Compound	Case	Theory	Remark	²⁷Al quadrupolar coupling constant [MHz]	Quadrupolar asymmetry parameter η$_Q$
aluminum nitride	Ga substituting for Al neighboring Li substituting for Al, charge 0, spin 1, about Cs symmetry, nucleus: Al with 4 N at 1.86 to 1.89 Å, 1.89 Å from the atom with the most spin, mean of 2 alike	HSE06 hybrid DFT	the sign means little, as η is near 1	3.88	0.99